Calculated properties

Within r2SCAN, AuGe₂BO₆ in C2 is found to have a volume of 13.2 Å³/atom. Within r2SCAN, TiTaN₃ in Amm2 is found to have a volume of 12.2 Å³/atom.